{"compound": "Cu(OH)₄²⁻ (aq)", "system": "square planar, doublet", "method": "ωB97M-V/SMD//B3LYP-D4 with no outer waters", "WBI(Cu–OH)": 0.25}
{"compound": "[Cu(OH)(H₂O)]⁰(aq)", "system": "S = 0 state in a linear coordination environment", "method": "ωB97M-V/SMD//B3LYP-D4 with no outer waters", "WBI(Cu–OH)": 0.33, "Wiberg bond index (WBI) of the Cu–water bond": 0.19}